Simulation summary

Within PBE, LiBiHf2O6 (C2/m, no. 12) ((001) biaxial strain, ε = -0.8%) is found to have a lattice parameter along the a axis of 10.57 Å, a b-axis lattice constant of 5.664 Å, a c-axis length of 5.484 Å, a density of 7.260 g/cm^3, an average nearest-neighbor distance of 2.029 Å and a shortest Hf nearest-neighbour distance of 1.890 Å.